First-principles data

VSrF5 (P21/c) / r2SCAN+U / theoretical band gap: 1.82 eV
Ba2AuP (Cmcm) / r2SCAN+rVV10 / volume: 30.1 Å³/atom
WRuB4 (P-6m2) / r²SCAN / formation energy: -0.31 eV/atom
CaCuOI2 (P-3m1) / r2SCAN+rVV10 / volume: 25.3 Å³/atom